DFT results

According to r2SCAN+rVV10, P3121 GeO2(10-10) on C2/c Nb2O5(100) has a work of separation of 2.55 J/m², a shortest distance across of 1.75 Å and an interface dipole of -1.06 eV. At the r2SCAN+rVV10 level, Al2TiO5 (010) [Cmcm] grown on HfO2 (110) [Pca21] shows a work of separation of 1.91 J/m², a shortest distance across of 1.74 Å and an interface dipole of 2.00 eV. According to r2SCAN+rVV10, P4/mmm CoPt(001) on F-43m CdSe(100) (remark: this method failed a lab check: work of separation) has a work of separation of 2.13 J/m². According to r2SCAN+rVV10, CoGa (110) [Pm-3m] grown on Mg3NF3 (100) [Pm-3m] (remark: this method failed a lab check: work of separation) has a work of separation of 0.95 J/m².